Simulation summary

Crystal, Symmetry, Case, Theory, min. optical phonon freq. at Γ (imag. as negative) [cm⁻¹]
SiC, I212121, -, DFT-PBEsol, 221.6
Ti2VGe6, C222, -, PET-MAD-S 1.6 (machine-learned potential), 107.0
Ta3NbS8, R-3m, fixed Ta3NbSe8 cell, rVV10, 65.46
2H-MoTe2, -, "ε_[11-20] = +0.5%, uniaxial", r2SCAN+rVV10, 23.38
MgCd6Se5Te2, R3m, -, MACE-MPA-0 (machine-learned potential), 17.06
Lu2SbTe, P4/mmm, -, DFT (LDA), 35.92
MgHg2S3, Cc, -, DFT-PBEsol, 23.38
FrRb2Ag3Sb2, R-3m, -, DFT-HSE06, 33.26